tetragonal PaNa<sub>3</sub>F<sub>8</sub> (I4/mmm, no. 139), neutral Pa<sub>i</sub> defect, pure-element reservoirs, 24-atom supercell
functional: PBEsol
remark: doubtful
formation energy: 3.63 eV

Cs2TiBrICl4 (I4mm), (100) surface, 11.1 Å film
functional: r2SCAN
electron affinity: 4.76 eV

orthorhombic RuMoSr<sub>2</sub>Ba<sub>2</sub>O<sub>8</sub> (Amm2, no. 38)
functional: PBE
theoretical gap between filled and empty levels: 0.184 eV

orthorhombic AlGa<sub>2</sub>As<sub>3</sub> (Imm2, no. 44), (010) surface plane, 6.1 Å thin film
functional: PW91
remark: doubtful: it includes the strain energy of another functional's geometry
surface energy: 0.63 J/m2

monoclinic Ge<sub>3</sub>Si<sub>7</sub> (C2, no. 5), P<sub>Ge</sub> defect (site 1 of 2), 1/9 substitution
functional: PBE
substitution energy: 0.32 eV

trigonal ZnCdTe<sub>2</sub> (P3m1, no. 156), As<sub>Te</sub> defect (next to 3 Cd and 1 Zn), x_As = 5.56%
functional: PBE
lattice constant a: 4.465 Å
lattice constant c: 7.429 Å
mean distance from the doped site to its 4 nearest neighbours: 2.565 Å
change in volume per atom: -1.438 %

CrTiBr<sub>5</sub>Cl, two-dimensional structure
functional: PBEsol
net magnetic moment: 0.50 μB/atom

orthorhombic Al<sub>6</sub>Cu<sub>3</sub>IrRu<sub>4</sub> (Amm2, no. 38)
functional: LDA (VWN)
density of states within about 0.4 eV of the Fermi level: 0.495 states/eV per atom

rhombohedral ZnSiAs<sub>2</sub> (R3m, no. 160), Ga<sub>Zn</sub> defect, 1/7 substitution
functional: r2SCAN
remark: doubtful: it includes the strain energy of another functional's geometry
substitution energy: -0.03 eV

monoclinic ZnMgCd<sub>2</sub>S<sub>3</sub>Te (Pm, no. 6), Tl<sub>Cd</sub> defect (next to 3 S and 1 Te), 1/8 substitution
functional: PBEsol
remark: doubtful: the moment doesn't fit the electron count, so bands are partly filled on this k-mesh
net spin moment of the cell: 0.884 μB
largest spin moment on one atom: 0.136 μB

monoclinic ZrHfSe<sub>4</sub> (C2/m, no. 12), two-dimensional structure, 1-layer slab
functional: PBE+D3(BJ)
ionization energy: 5.49 eV

MoPt2-type Ni<sub>2</sub>V, (010) surface plane, 8.8 Å thin film
functional: PBE
work function: 4.54 eV

orthorhombic Al<sub>2</sub>CuTi (Pmn2<sub>1</sub>, no. 31), (100) surface plane, 8.2 Å thin film
functional: PBEsol
surface energy: 1.76 J/m2

HfCr2 (P63/mmc), neutral Hf vacancy, 36-atom cell, Hf-rich
functional: PBEsol
formation energy: 5.53 eV

monoclinic CoRuSi<sub>2</sub> (P2<sub>1</sub>, no. 4)
functional: MACE-MPA-0 (machine-learned potential)
remark: without LO-TO splitting
highest zone-center phonon frequency: 431 cm-1

Mo2STe3 (P3m1), Sb substituting for Te (site 3 of 3), 8.33% Sb
functional: rev-vdW-DF2
remark: doubtful: the moment doesn't fit the electron count, so bands are partly filled on this k-mesh
net spin moment of the cell: 0.588 μB
largest spin moment on one atom: 0.065 μB

trigonal ZrHf<sub>2</sub>S<sub>3</sub>Se<sub>3</sub> (P3m1, no. 156), neutral V<sub>Hf</sub> defect (next to 6 S), pure-element reservoirs, 36-atom supercell
functional: PET-OMat-S (machine-learned potential)
remark: doubtful: it includes the strain energy of another functional's geometry
formation energy: 8.84 eV

cubic NiMoSi (F-43m, no. 216)
functional: PBEsol
lattice constant a: 5.539 Å
density: 7.141 g/cm³
mean distance to the nearest neighbour: 2.399 Å
shortest distance between two atoms: 2.399 Å

cubic InAgLi<sub>2</sub> (F-43m, no. 216), neutral V<sub>Ag</sub> defect, 32 atoms per supercell
functional: rev-vdW-DF2
density of states within about 0.4 eV of the Fermi level: 0.336 states/eV per atom

CoCr, (110)-oriented film, film thickness ~9 Å, {100}-oriented with respect to the parent cubic axes, Mn in place of the outermost Cr
functional: PBEsol
remark: doubtful
net magnetic moment: 0.58 μB/atom

θ-Al2Cu (I4/mcm), (100) surface, 15.2 Å film
functional: PBE
remark: doubtful: the k-mesh, or the interpolation on it, may be too coarse
shortest distance between two atoms: 2.420 Å

monoclinic Al<sub>2</sub>In<sub>4</sub>N<sub>5</sub>P (Cm, no. 8), Ga<sub>Al</sub> defect (site 2 of 2), 1/4 substitution
functional: PET-OMAD-S (machine-learned potential)
substitution energy: 1.35 eV

trigonal ZnCdMg<sub>2</sub>Te<sub>4</sub> (P3m1, no. 156), vanadium-on-Zn substitution, 1/4 substitution
functional: PBE
remark: doubtful
theoretical widest gap near the Fermi level: 0.538 eV

hexagonal SiGe (P6<sub>3</sub>mc, no. 186), Sb<sub>Si</sub> defect (site 2 of 2), 1/16 substitution
functional: AM05
remark: doubtful: it includes the strain energy of another functional's geometry
substitution energy: 0.85 eV

1T-SnSe<sub>2</sub>, two-dimensional structure, 1-layer slab
functional: r²SCAN+rVV10
theoretical smallest direct gap: 1.380 eV
observed: bulk SnSe2 (CdI2 type, P-3m1): smallest direct gap = 1.97 eV (single crystal, 77 K, allowed direct transitions, optical absorption edge)

C14 Cr<sub>2</sub>Ta, (10-10) surface plane, 12.6 Å thin film
functional: PBEsol
remark: doubtful
mean distance to the nearest neighbour: 2.483 Å
distance between the film's outermost nuclei: 11.13 Å
shortest distance between two atoms: 2.220 Å

MgCu2-type Ni<sub>2</sub>Sc, Ti<sub>Sc</sub> defect, 1/8 substitution
functional: PBE
lattice constant a: 6.888 Å
mean distance from the doped site to its 16 nearest neighbours: 2.858 Å
change in volume per atom: -1.106 %

trigonal Sn<sub>3</sub>ZrSe<sub>8</sub> (P-3m1, no. 164)
functional: LDA
volume: 24.5 Å³/atom

rhombohedral Ga<sub>3</sub>Sc<sub>5</sub>O<sub>12</sub> (R3, no. 146)
functional: HSE06
remark: doubtful: it includes the strain energy of another functional's geometry
energy of mixing from Sc2O3 and Ga2O3 in the R-3c structure: 25.09 meV/atom

CdCl2-type CoCl<sub>2</sub>, two-dimensional structure, 2 layers thick
functional: LDA
cleavage energy: 0.24 J/m2

MgSiO3 (C2/m)
functional: PBEsol
hole mass (harmonic mean over directions): 2.485 m_e
shear modulus (Hill average): 84.69 GPa
Young's modulus (Hill average): 210.5 GPa
highest zone-centre vibration of the computed cell: 1026 cm⁻¹
Poisson's ratio (Hill average): 0.243
longitudinal speed of sound in a polycrystal: 8.661 km/s
observed: MgSiO3 (bridgmanite, Pnma): shear modulus = 184.2 GPa; MgSiO3 (orthorhombic): Poisson's ratio = 0.216 (single crystal, 298 K, Hill average from single-crystal elastic constants, Brillouin scattering); MgSiO3 (perovskite, Pnma): longitudinal speed of sound = 10.93 km/s (isotropic aggregate value); MgSiO3 (phase not stated): Young's modulus = 90 GPa (ceramic)

orthorhombic MoWO<sub>6</sub> (Pmn2<sub>1</sub>, no. 31)
functional: rev-vdW-DF2
mean electron effective mass: 0.76 m_e